DFT results

* Sc$_2$Co$_6$B in Fm$\bar{3}$m, neutral B vacancy (V$_{B}$), 36-atom cell, from the pure elements: r2SCAN meta-GGA defect formation enthalpy ΔH$_f$ -1.3 eV
* Sc3C in R-3m, neutral Sc vacancy (3-fold site), 36-atom cell, Sc-rich: DFT (PBEsol) defect formation enthalpy ΔH$_f$ 4.2 eV